Computed values

PBEsol gives cubic Nb₆IrSn [#200] a density of states N(E) averaged over approximately EF ± 0.2 eV of 1.133 states/eV per atom, a GH of 84.74 GPa, a VRH Young's modulus of 223.2 GPa, an elastic stiffness coefficient c11 of 363.3 GPa, an elastic stiffness coefficient c12 of 123.2 GPa and an elastic stiffness coefficient c44 of 66.92 GPa.

LDA predicts that orthorhombic TiVC [#65] has a density of states N(E) averaged over approximately EF ± 0.2 eV of 0.589 states/eV per atom.

MS-PBEl gives orthorhombic Mo₃In [#65] a density of states N(E) averaged over approximately EF ± 0.2 eV of 0.624 states/eV per atom and a Fermi-surface average of vF of 4.969 10⁵ m/s.

LDA gives tetragonal Au₂AgIn₂Sn [#115] a density of states N(E) averaged over approximately EF ± 0.2 eV of 0.323 states/eV per atom.